DFT results

When ZnIn2SnN4 in I-42m, No. 121 (temperature: 300) is calculated with Boltzmann equation in PET-MAD, on a structure that the potential relaxed and DFT didn't, the average phonon thermal conductivity at room temperature from Boltzmann transport with an ML potential is 49.61 W m⁻¹ K⁻¹, the BTE-calculated κ_latt in the direction of easiest heat flow at room temperature (ML interatomic potential) is 51.31 W m⁻¹ K⁻¹, the smallest principal value of the MLIP-based BTE lattice thermal conductivity tensor at room temperature is 48.77 W m⁻¹ K⁻¹, the ratio of largest to smallest principal lattice thermal conductivity at room temperature from the phonon Boltzmann equation with a machine-learnt potential is 1.05, the isotropic average of κl at room temperature in the absence of isotopic disorder (MLFF-based Boltzmann transport calculation) is 53.44 W m⁻¹ K⁻¹ and the average phonon linewidth-to-frequency ratio at room temperature from the Boltzmann transport equation with a machine-learned interatomic potential is 0.4 %.

When NaCaSb in Pnma, No. 62 (temperature: 300) is calculated with Boltzmann equation in PET-MAD (on a structure that the potential relaxed and DFT didn't), the average phonon thermal conductivity at room temperature from Boltzmann transport with an ML potential is 1.90 W m⁻¹ K⁻¹, the BTE-calculated κ_latt in the direction of easiest heat flow at room temperature (ML interatomic potential) is 2.00 W m⁻¹ K⁻¹, the smallest principal value of the MLIP-based BTE lattice thermal conductivity tensor at room temperature is 1.80 W m⁻¹ K⁻¹, the ratio of largest to smallest principal lattice thermal conductivity at room temperature from the phonon Boltzmann equation with a machine-learnt potential is 1.13, the isotropic average of κl at room temperature in the absence of isotopic disorder (MLFF-based Boltzmann transport calculation) is 1.90 W m⁻¹ K⁻¹ and the average phonon linewidth-to-frequency ratio at room temperature from the Boltzmann transport equation with a machine-learned interatomic potential is 1.9 %.

When La2ThO4Te in P4/mmm, No. 123 (temperature: 300) is calculated with Boltzmann equation in PET-MAD, on a structure that the potential relaxed and DFT didn't, the average phonon thermal conductivity at room temperature from Boltzmann transport with an ML potential is 7.33 W m⁻¹ K⁻¹, the BTE-calculated κ_latt in the direction of easiest heat flow at room temperature (ML interatomic potential) is 9.00 W m⁻¹ K⁻¹, the smallest principal value of the MLIP-based BTE lattice thermal conductivity tensor at room temperature is 3.98 W m⁻¹ K⁻¹, the ratio of largest to smallest principal lattice thermal conductivity at room temperature from the phonon Boltzmann equation with a machine-learnt potential is 2.26, the isotropic average of κl at room temperature in the absence of isotopic disorder (MLFF-based Boltzmann transport calculation) is 7.48 W m⁻¹ K⁻¹ and the average phonon linewidth-to-frequency ratio at room temperature from the Boltzmann transport equation with a machine-learned interatomic potential is 1.9 %.

We ran Boltzmann equation in PET-MAD, on a structure that the potential relaxed and DFT didn't on Ba2HgP2 in Ibam, No. 72 (temperature: 300) and found that its average phonon thermal conductivity at room temperature from Boltzmann transport with an ML potential is 0.67 W m⁻¹ K⁻¹, its BTE-calculated κ_latt in the direction of easiest heat flow at room temperature (ML interatomic potential) is 0.78 W m⁻¹ K⁻¹, its smallest principal value of the MLIP-based BTE lattice thermal conductivity tensor at room temperature is 0.62 W m⁻¹ K⁻¹, its ratio of largest to smallest principal lattice thermal conductivity at room temperature from the phonon Boltzmann equation with a machine-learnt potential is 1.25, its isotropic average of κl at room temperature in the absence of isotopic disorder (MLFF-based Boltzmann transport calculation) is 0.67 W m⁻¹ K⁻¹ and its average phonon linewidth-to-frequency ratio at room temperature from the Boltzmann transport equation with a machine-learned interatomic potential is 6.1 %.

When Li2ZnMo2N4 in P-3m1, No. 164 (temperature: 300) is calculated with Boltzmann equation in PET-MAD, on a structure that the potential relaxed and DFT didn't, the average phonon thermal conductivity at room temperature from Boltzmann transport with an ML potential is 25.68 W m⁻¹ K⁻¹, the BTE-calculated κ_latt in the direction of easiest heat flow at room temperature (ML interatomic potential) is 37.01 W m⁻¹ K⁻¹, the smallest principal value of the MLIP-based BTE lattice thermal conductivity tensor at room temperature is 3.01 W m⁻¹ K⁻¹, the ratio of largest to smallest principal lattice thermal conductivity at room temperature from the phonon Boltzmann equation with a machine-learnt potential is 12.28, the isotropic average of κl at room temperature in the absence of isotopic disorder (MLFF-based Boltzmann transport calculation) is 30.08 W m⁻¹ K⁻¹ and the average phonon linewidth-to-frequency ratio at room temperature from the Boltzmann transport equation with a machine-learned interatomic potential is 0.5 %.

We ran Boltzmann equation in PET-MAD, on a structure that the potential relaxed and DFT didn't on K2Na3TlO4 in Pmc2_1, No. 26 (temperature: 300) and found that its average phonon thermal conductivity at room temperature from Boltzmann transport with an ML potential is 1.04 W m⁻¹ K⁻¹, its BTE-calculated κ_latt in the direction of easiest heat flow at room temperature (ML interatomic potential) is 1.25 W m⁻¹ K⁻¹, its smallest principal value of the MLIP-based BTE lattice thermal conductivity tensor at room temperature is 0.75 W m⁻¹ K⁻¹, its ratio of largest to smallest principal lattice thermal conductivity at room temperature from the phonon Boltzmann equation with a machine-learnt potential is 1.65, its isotropic average of κl at room temperature in the absence of isotopic disorder (MLFF-based Boltzmann transport calculation) is 1.04 W m⁻¹ K⁻¹ and its average phonon linewidth-to-frequency ratio at room temperature from the Boltzmann transport equation with a machine-learned interatomic potential is 4.9 %.

We ran Boltzmann equation in PET-MAD, on a structure that the potential relaxed and DFT didn't on Bi2MgHfO6 in P2_1/c, No. 14 (temperature: 300) and found that its average phonon thermal conductivity at room temperature from Boltzmann transport with an ML potential is 1.59 W m⁻¹ K⁻¹, its BTE-calculated κ_latt in the direction of easiest heat flow at room temperature (ML interatomic potential) is 1.84 W m⁻¹ K⁻¹, its smallest principal value of the MLIP-based BTE lattice thermal conductivity tensor at room temperature is 1.40 W m⁻¹ K⁻¹, its ratio of largest to smallest principal lattice thermal conductivity at room temperature from the phonon Boltzmann equation with a machine-learnt potential is 1.31, its isotropic average of κl at room temperature in the absence of isotopic disorder (MLFF-based Boltzmann transport calculation) is 1.60 W m⁻¹ K⁻¹ and its average phonon linewidth-to-frequency ratio at room temperature from the Boltzmann transport equation with a machine-learned interatomic potential is 5.5 %.

When Mg2HfTiN4 in R-3m, No. 166 (temperature: 300) is calculated with Boltzmann equation in PET-MAD, on a structure that the potential relaxed and DFT didn't, the average phonon thermal conductivity at room temperature from Boltzmann transport with an ML potential is 4.93 W m⁻¹ K⁻¹, the BTE-calculated κ_latt in the direction of easiest heat flow at room temperature (ML interatomic potential) is 6.41 W m⁻¹ K⁻¹, the smallest principal value of the MLIP-based BTE lattice thermal conductivity tensor at room temperature is 1.96 W m⁻¹ K⁻¹, the ratio of largest to smallest principal lattice thermal conductivity at room temperature from the phonon Boltzmann equation with a machine-learnt potential is 3.27, the isotropic average of κl at room temperature in the absence of isotopic disorder (MLFF-based Boltzmann transport calculation) is 5.00 W m⁻¹ K⁻¹ and the average phonon linewidth-to-frequency ratio at room temperature from the Boltzmann transport equation with a machine-learned interatomic potential is 7.3 %.

When Rb3PSe4 in R3c, No. 161 (temperature: 300) is calculated with Boltzmann equation in PET-MAD, on a structure that the potential relaxed and DFT didn't, the average phonon thermal conductivity at room temperature from Boltzmann transport with an ML potential is 0.27 W m⁻¹ K⁻¹, the BTE-calculated κ_latt in the direction of easiest heat flow at room temperature (ML interatomic potential) is 0.29 W m⁻¹ K⁻¹, the smallest principal value of the MLIP-based BTE lattice thermal conductivity tensor at room temperature is 0.23 W m⁻¹ K⁻¹, the ratio of largest to smallest principal lattice thermal conductivity at room temperature from the phonon Boltzmann equation with a machine-learnt potential is 1.28, the isotropic average of κl at room temperature in the absence of isotopic disorder (MLFF-based Boltzmann transport calculation) is 0.27 W m⁻¹ K⁻¹ and the average phonon linewidth-to-frequency ratio at room temperature from the Boltzmann transport equation with a machine-learned interatomic potential is 7.8 %.

We ran Boltzmann equation in PET-MAD, on a structure that the potential relaxed and DFT didn't on KNi2ScO6 in C2/m, No. 12 (temperature: 300) and found that its average phonon thermal conductivity at room temperature from Boltzmann transport with an ML potential is 8.29 W m⁻¹ K⁻¹, its BTE-calculated κ_latt in the direction of easiest heat flow at room temperature (ML interatomic potential) is 11.68 W m⁻¹ K⁻¹, its smallest principal value of the MLIP-based BTE lattice thermal conductivity tensor at room temperature is 1.61 W m⁻¹ K⁻¹, its ratio of largest to smallest principal lattice thermal conductivity at room temperature from the phonon Boltzmann equation with a machine-learnt potential is 7.27, its isotropic average of κl at room temperature in the absence of isotopic disorder (MLFF-based Boltzmann transport calculation) is 8.45 W m⁻¹ K⁻¹ and its average phonon linewidth-to-frequency ratio at room temperature from the Boltzmann transport equation with a machine-learned interatomic potential is 1.3 %.

When Cu4TiSe4 in P-43m, No. 215 (temperature: 300) is calculated with Boltzmann equation in PET-MAD, on a structure that the potential relaxed and DFT didn't, the average phonon thermal conductivity at room temperature from Boltzmann transport with an ML potential is 3.08 W m⁻¹ K⁻¹, the BTE-calculated κ_latt in the direction of easiest heat flow at room temperature (ML interatomic potential) is 3.08 W m⁻¹ K⁻¹, the smallest principal value of the MLIP-based BTE lattice thermal conductivity tensor at room temperature is 3.08 W m⁻¹ K⁻¹, the ratio of largest to smallest principal lattice thermal conductivity at room temperature from the phonon Boltzmann equation with a machine-learnt potential is 1.00, the isotropic average of κl at room temperature in the absence of isotopic disorder (MLFF-based Boltzmann transport calculation) is 3.09 W m⁻¹ K⁻¹ and the average phonon linewidth-to-frequency ratio at room temperature from the Boltzmann transport equation with a machine-learned interatomic potential is 4.4 %.

We ran Boltzmann equation in PET-MAD, on a structure that the potential relaxed and DFT didn't on Rh2S3 in R-3c, No. 167 (temperature: 300) and found that its average phonon thermal conductivity at room temperature from Boltzmann transport with an ML potential is 22.65 W m⁻¹ K⁻¹, its BTE-calculated κ_latt in the direction of easiest heat flow at room temperature (ML interatomic potential) is 23.22 W m⁻¹ K⁻¹, its smallest principal value of the MLIP-based BTE lattice thermal conductivity tensor at room temperature is 21.52 W m⁻¹ K⁻¹, its ratio of largest to smallest principal lattice thermal conductivity at room temperature from the phonon Boltzmann equation with a machine-learnt potential is 1.08, its isotropic average of κl at room temperature in the absence of isotopic disorder (MLFF-based Boltzmann transport calculation) is 22.78 W m⁻¹ K⁻¹ and its average phonon linewidth-to-frequency ratio at room temperature from the Boltzmann transport equation with a machine-learned interatomic potential is 0.5 %.

When GaAcO3 in Pm-3m, No. 221 (temperature: 300) is calculated with Boltzmann equation in PET-MAD (on a structure that the potential relaxed and DFT didn't), the average phonon thermal conductivity at room temperature from Boltzmann transport with an ML potential is 6.40 W m⁻¹ K⁻¹, the BTE-calculated κ_latt in the direction of easiest heat flow at room temperature (ML interatomic potential) is 6.40 W m⁻¹ K⁻¹, the smallest principal value of the MLIP-based BTE lattice thermal conductivity tensor at room temperature is 6.40 W m⁻¹ K⁻¹, the ratio of largest to smallest principal lattice thermal conductivity at room temperature from the phonon Boltzmann equation with a machine-learnt potential is 1.00, the isotropic average of κl at room temperature in the absence of isotopic disorder (MLFF-based Boltzmann transport calculation) is 6.40 W m⁻¹ K⁻¹ and the average phonon linewidth-to-frequency ratio at room temperature from the Boltzmann transport equation with a machine-learned interatomic potential is 3.5 %.

We ran Boltzmann equation in PET-MAD, on a structure that the potential relaxed and DFT didn't on Cd2Pt3O8 in P6_3mc, No. 186 (temperature: 300) and found that its average phonon thermal conductivity at room temperature from Boltzmann transport with an ML potential is 6.54 W m⁻¹ K⁻¹, its BTE-calculated κ_latt in the direction of easiest heat flow at room temperature (ML interatomic potential) is 8.46 W m⁻¹ K⁻¹, its smallest principal value of the MLIP-based BTE lattice thermal conductivity tensor at room temperature is 2.69 W m⁻¹ K⁻¹, its ratio of largest to smallest principal lattice thermal conductivity at room temperature from the phonon Boltzmann equation with a machine-learnt potential is 3.14, its isotropic average of κl at room temperature in the absence of isotopic disorder (MLFF-based Boltzmann transport calculation) is 6.64 W m⁻¹ K⁻¹ and its average phonon linewidth-to-frequency ratio at room temperature from the Boltzmann transport equation with a machine-learned interatomic potential is 1.2 %.

When CuGaGeS4 in I-4, No. 82 (temperature: 300) is calculated with Boltzmann equation in PET-MAD, on a structure that the potential relaxed and DFT didn't, the average phonon thermal conductivity at room temperature from Boltzmann transport with an ML potential is 8.79 W m⁻¹ K⁻¹, the BTE-calculated κ_latt in the direction of easiest heat flow at room temperature (ML interatomic potential) is 9.78 W m⁻¹ K⁻¹, the smallest principal value of the MLIP-based BTE lattice thermal conductivity tensor at room temperature is 6.82 W m⁻¹ K⁻¹, the ratio of largest to smallest principal lattice thermal conductivity at room temperature from the phonon Boltzmann equation with a machine-learnt potential is 1.43, the isotropic average of κl at room temperature in the absence of isotopic disorder (MLFF-based Boltzmann transport calculation) is 8.93 W m⁻¹ K⁻¹ and the average phonon linewidth-to-frequency ratio at room temperature from the Boltzmann transport equation with a machine-learned interatomic potential is 1.6 %.

When SrB2S4 in I422 (temperature: 300) is calculated with Boltzmann equation in PET-MAD, on a structure that the potential relaxed and DFT didn't, the average phonon thermal conductivity at room temperature from Boltzmann transport with an ML potential is 8.95 W m⁻¹ K⁻¹, the BTE-calculated κ_latt in the direction of easiest heat flow at room temperature (ML interatomic potential) is 20.12 W m⁻¹ K⁻¹, the smallest principal value of the MLIP-based BTE lattice thermal conductivity tensor at room temperature is 3.36 W m⁻¹ K⁻¹, the ratio of largest to smallest principal lattice thermal conductivity at room temperature from the phonon Boltzmann equation with a machine-learnt potential is 5.99, the isotropic average of κl at room temperature in the absence of isotopic disorder (MLFF-based Boltzmann transport calculation) is 9.34 W m⁻¹ K⁻¹ and the average phonon linewidth-to-frequency ratio at room temperature from the Boltzmann transport equation with a machine-learned interatomic potential is 1.4 %.

When Cu4SnP10 in R3m, No. 160 (temperature: 300) is calculated with Boltzmann equation in PET-MAD, on a structure that the potential relaxed and DFT didn't, the average phonon thermal conductivity at room temperature from Boltzmann transport with an ML potential is 2.42 W m⁻¹ K⁻¹, the BTE-calculated κ_latt in the direction of easiest heat flow at room temperature (ML interatomic potential) is 2.59 W m⁻¹ K⁻¹, the smallest principal value of the MLIP-based BTE lattice thermal conductivity tensor at room temperature is 2.33 W m⁻¹ K⁻¹, the ratio of largest to smallest principal lattice thermal conductivity at room temperature from the phonon Boltzmann equation with a machine-learnt potential is 1.11, the isotropic average of κl at room temperature in the absence of isotopic disorder (MLFF-based Boltzmann transport calculation) is 2.46 W m⁻¹ K⁻¹ and the average phonon linewidth-to-frequency ratio at room temperature from the Boltzmann transport equation with a machine-learned interatomic potential is 2.1 %.

When PtSe2 in P-3m1, No. 164 (temperature: 300) is calculated with Boltzmann equation in PET-MAD, on a structure that the potential relaxed and DFT didn't, the average phonon thermal conductivity at room temperature from Boltzmann transport with an ML potential is 35.56 W m⁻¹ K⁻¹, the BTE-calculated κ_latt in the direction of easiest heat flow at room temperature (ML interatomic potential) is 52.06 W m⁻¹ K⁻¹, the smallest principal value of the MLIP-based BTE lattice thermal conductivity tensor at room temperature is 2.55 W m⁻¹ K⁻¹, the ratio of largest to smallest principal lattice thermal conductivity at room temperature from the phonon Boltzmann equation with a machine-learnt potential is 20.44, the isotropic average of κl at room temperature in the absence of isotopic disorder (MLFF-based Boltzmann transport calculation) is 37.13 W m⁻¹ K⁻¹ and the average phonon linewidth-to-frequency ratio at room temperature from the Boltzmann transport equation with a machine-learned interatomic potential is 0.4 %. Experimentally, it has a thermal conductivity of 38.9 W/(m K) (in the basal plane, 42 nm thick flake, from Eg mode, optothermal Raman).

When galenobismutite (PbBi2S4) (temperature: 300) is calculated with Boltzmann equation in PET-OMAD, on a structure that the potential relaxed and DFT didn't, the average phonon thermal conductivity at room temperature from Boltzmann transport with an ML potential is 0.72 W m⁻¹ K⁻¹, the BTE-calculated κ_latt in the direction of easiest heat flow at room temperature (ML interatomic potential) is 1.04 W m⁻¹ K⁻¹, the smallest principal value of the MLIP-based BTE lattice thermal conductivity tensor at room temperature is 0.55 W m⁻¹ K⁻¹, the ratio of largest to smallest principal lattice thermal conductivity at room temperature from the phonon Boltzmann equation with a machine-learnt potential is 1.89, the isotropic average of κl at room temperature in the absence of isotopic disorder (MLFF-based Boltzmann transport calculation) is 0.72 W m⁻¹ K⁻¹ and the average phonon linewidth-to-frequency ratio at room temperature from the Boltzmann transport equation with a machine-learned interatomic potential is 7.1 %.

We ran Boltzmann equation in PET-OMat, on a structure that the potential relaxed and DFT didn't on NaYbSb in F-43m, No. 216 (temperature: 300) and found that its average phonon thermal conductivity at room temperature from Boltzmann transport with an ML potential is 3.14 W m⁻¹ K⁻¹, its BTE-calculated κ_latt in the direction of easiest heat flow at room temperature (ML interatomic potential) is 3.14 W m⁻¹ K⁻¹, its smallest principal value of the MLIP-based BTE lattice thermal conductivity tensor at room temperature is 3.14 W m⁻¹ K⁻¹, its ratio of largest to smallest principal lattice thermal conductivity at room temperature from the phonon Boltzmann equation with a machine-learnt potential is 1.00, its isotropic average of κl at room temperature in the absence of isotopic disorder (MLFF-based Boltzmann transport calculation) is 3.15 W m⁻¹ K⁻¹ and its average phonon linewidth-to-frequency ratio at room temperature from the Boltzmann transport equation with a machine-learned interatomic potential is 2.6 %.

When Na2GeWN4 in Pmn21 (temperature: 300) is calculated with Boltzmann equation in PET-MAD, on a structure that the potential relaxed and DFT didn't, the average phonon thermal conductivity at room temperature from Boltzmann transport with an ML potential is 14.71 W m⁻¹ K⁻¹, the BTE-calculated κ_latt in the direction of easiest heat flow at room temperature (ML interatomic potential) is 25.58 W m⁻¹ K⁻¹, the smallest principal value of the MLIP-based BTE lattice thermal conductivity tensor at room temperature is 4.95 W m⁻¹ K⁻¹, the ratio of largest to smallest principal lattice thermal conductivity at room temperature from the phonon Boltzmann equation with a machine-learnt potential is 5.17, the isotropic average of κl at room temperature in the absence of isotopic disorder (MLFF-based Boltzmann transport calculation) is 14.87 W m⁻¹ K⁻¹ and the average phonon linewidth-to-frequency ratio at room temperature from the Boltzmann transport equation with a machine-learned interatomic potential is 1.4 %.

When MgScBO4 in P2_1/m, No. 11 (temperature: 300) is calculated with Boltzmann equation in PET-MAD, on a structure that the potential relaxed and DFT didn't, the average phonon thermal conductivity at room temperature from Boltzmann transport with an ML potential is 11.10 W m⁻¹ K⁻¹, the BTE-calculated κ_latt in the direction of easiest heat flow at room temperature (ML interatomic potential) is 14.48 W m⁻¹ K⁻¹, the smallest principal value of the MLIP-based BTE lattice thermal conductivity tensor at room temperature is 5.69 W m⁻¹ K⁻¹, the ratio of largest to smallest principal lattice thermal conductivity at room temperature from the phonon Boltzmann equation with a machine-learnt potential is 2.54, the isotropic average of κl at room temperature in the absence of isotopic disorder (MLFF-based Boltzmann transport calculation) is 11.23 W m⁻¹ K⁻¹ and the average phonon linewidth-to-frequency ratio at room temperature from the Boltzmann transport equation with a machine-learned interatomic potential is 1.4 %.

When BaAlBO4 in P-6, No. 174 (temperature: 300) is calculated with Boltzmann equation in PET-MAD, on a structure that the potential relaxed and DFT didn't, the average phonon thermal conductivity at room temperature from Boltzmann transport with an ML potential is 5.33 W m⁻¹ K⁻¹, the BTE-calculated κ_latt in the direction of easiest heat flow at room temperature (ML interatomic potential) is 7.69 W m⁻¹ K⁻¹, the smallest principal value of the MLIP-based BTE lattice thermal conductivity tensor at room temperature is 4.15 W m⁻¹ K⁻¹, the ratio of largest to smallest principal lattice thermal conductivity at room temperature from the phonon Boltzmann equation with a machine-learnt potential is 1.85, the isotropic average of κl at room temperature in the absence of isotopic disorder (MLFF-based Boltzmann transport calculation) is 5.36 W m⁻¹ K⁻¹ and the average phonon linewidth-to-frequency ratio at room temperature from the Boltzmann transport equation with a machine-learned interatomic potential is 2.8 %.

When RhNbO4 in I41md (temperature: 300, grain: 20) is calculated with Boltzmann equation in PET-MAD, on a structure that the potential relaxed and DFT didn't, the average phonon thermal conductivity at room temperature from Boltzmann transport with an ML potential is 9.14 W m⁻¹ K⁻¹, the BTE-calculated κ_latt in the direction of easiest heat flow at room temperature (ML interatomic potential) is 10.05 W m⁻¹ K⁻¹, the smallest principal value of the MLIP-based BTE lattice thermal conductivity tensor at room temperature is 8.69 W m⁻¹ K⁻¹, the ratio of largest to smallest principal lattice thermal conductivity at room temperature from the phonon Boltzmann equation with a machine-learnt potential is 1.16, the isotropic average of κl at room temperature in the absence of isotopic disorder (MLFF-based Boltzmann transport calculation) is 9.15 W m⁻¹ K⁻¹ and the average phonon linewidth-to-frequency ratio at room temperature from the Boltzmann transport equation with a machine-learned interatomic potential is 1.9 %.

We ran Boltzmann equation in PET-OMAD (on a structure that the potential relaxed and DFT didn't) on Si2BAs in I-42d, No. 122 (temperature: 300) and found that its average phonon thermal conductivity at room temperature from Boltzmann transport with an ML potential is 61.80 W m⁻¹ K⁻¹, its BTE-calculated κ_latt in the direction of easiest heat flow at room temperature (ML interatomic potential) is 62.50 W m⁻¹ K⁻¹, its smallest principal value of the MLIP-based BTE lattice thermal conductivity tensor at room temperature is 60.2 W m⁻¹ K⁻¹, its ratio of largest to smallest principal lattice thermal conductivity at room temperature from the phonon Boltzmann equation with a machine-learnt potential is 1.04, its isotropic average of κl at room temperature in the absence of isotopic disorder (MLFF-based Boltzmann transport calculation) is 63.00 W m⁻¹ K⁻¹ and its average phonon linewidth-to-frequency ratio at room temperature from the Boltzmann transport equation with a machine-learned interatomic potential is 0.3 %.

When Cs2Na2TiTe4 in P4_2/mcm, No. 132 (temperature: 300) is calculated with Boltzmann equation in PET-MAD, on a structure that the potential relaxed and DFT didn't, the average phonon thermal conductivity at room temperature from Boltzmann transport with an ML potential is 0.20 W m⁻¹ K⁻¹, the BTE-calculated κ_latt in the direction of easiest heat flow at room temperature (ML interatomic potential) is 0.22 W m⁻¹ K⁻¹, the smallest principal value of the MLIP-based BTE lattice thermal conductivity tensor at room temperature is 0.15 W m⁻¹ K⁻¹, the ratio of largest to smallest principal lattice thermal conductivity at room temperature from the phonon Boltzmann equation with a machine-learnt potential is 1.43, the isotropic average of κl at room temperature in the absence of isotopic disorder (MLFF-based Boltzmann transport calculation) is 0.20 W m⁻¹ K⁻¹ and the average phonon linewidth-to-frequency ratio at room temperature from the Boltzmann transport equation with a machine-learned interatomic potential is 6.9 %.